Calculated properties

monoclinic ZrO2 in P21/c, N on O's site next to Ti on Zr's site, charge 0, spin 1/2, on the O site with 3 Zr at a mean 2.09 Å, about C1 symmetry, nucleus: Zr with 6 O at 2.05 to 2.25 Å and 1 N at 2.18 Å, 2.18 Å from the atom with the most spin / DD-PBE0 on HSE06 geometries (remark: hardly checked against measurements for such a metal; this charge is never the stable one; the isotropic part lacks core polarization) / axial ⁹¹Zr hyperfine coupling b (A∥ = a + 2b) -1.36 MHz